tetragonal FeGa2Te4 (P-42m), -3.6% [001] uniaxial strain | r2SCAN (remark: not the ground state) | largest spin moment on one atom: 3.395 μB